Computed values

| Crystal | System | Method | Remark | Infrared intensity I⊥ (per cell, field perpendicular to the surface plane) [km/mol] |
|---|---|---|---|---|
| Si0.5Ge0.5(100) decorated with OH on each dimer's Si atom and H on its Ge atom, zigzag along the row | band of the Ge-H stretch of GeH bonded to three Si (one mode per cell) at the reacting site after the step O-H* + HfCl4 → O-HfCl3* + HCl, cell area 1.2 nm² | rev-vdW-DF2 | not checked against measurements; one random arrangement of the alloy; the product may have lower forms | 13 |
| α-cristobalite SiO2(101) with 4.9 single silanols per nm² | band of the Si-O stretch of O bonded to Hf and Si (mixed with the Hf-O stretch of O bonded to Hf and Si; one mode per cell) at the reacting site before the step Hf-O-H* + InMe3 → Hf-O-InMe2* + CH4 (earlier: HfCl4 binds at O-H and loses Cl as HCl, then H2O replaces the grafted group's Cl with OH, releasing HCl (three times)), 1.6 nm² cell | DFT-PBEsol | not checked against measurements | 180 |